With r2SCAN+rVV10 with HSE06 band edges, we obtain for As on Al's site in Ba3Al3As5 [R-3c] (site 36f at 0.03 0.48 0.05) a (2+/+) double donor level above the valence band of 0.17 eV, a (2+/+) double donor level below the conduction band of 1.78 eV, a (+/0) donor level above the valence band of 0.17 eV, a (+/0) donor level below the conduction band of 1.78 eV, a (0/-) acceptor level above the valence band of 1.22 eV and a (0/-) acceptor level below the conduction band of 0.72 eV. Calculations on a random alloy of Gd0.25Bi1.75Sn2O7 [Fd-3m] with HSE06 (remark: The cell didn't keep the structure that is given, since the atoms of one kind of site moved 0.34 Å together, so its values are those of a distorted form) yield a calculated Eg of 4.06 eV. Calculations on the (10-2) face of C16H10AgClN2O4 [Pc, monoclinic] (terminated by 2 O over AgHCl, from the bulk band edges) with HSE06 yield an E_vac − E_CBM of 4.62 eV. With HSE06, we obtain for Mn on Zn's site in Cs3ZnH5 [I4/mcm] a (+/0) donor level above the valence band of 0.24 eV and a (+/0) donor level below the conduction band of 3.46 eV.